Calculated properties

Calculations on the recoil ejection of AlF from the surface of α-Al2O3(0001), clean to start with, with oxygen replaced by 2 fluorine atoms at 0.7 per nm² (AlF launched outward along the surface normal with 15.34 eV, all its atoms moving at one velocity, 2 Al-O and 1 Al-F surface bonds, Al 1.63 Å below the highest atom, 1.37 nm² cell at 0 K, single run) with r²SCAN molecular dynamics yield a kinetic energy of the AlF along the normal (at 6.76 fs) of 13.27 eV, a kinetic energy of the AlF along the normal (at 13.87 fs) of 9.30 eV, a kinetic energy of the AlF along the normal (at 23.78 fs) of 4.82 eV, a kinetic energy of the AlF along the normal (at 35.99 fs) of 2.88 eV, a kinetic energy of the AlF along the normal (at 52.59 fs) of 1.45 eV and a kinetic energy of the AlF along the normal (at 74.12 fs) of 1.11 eV.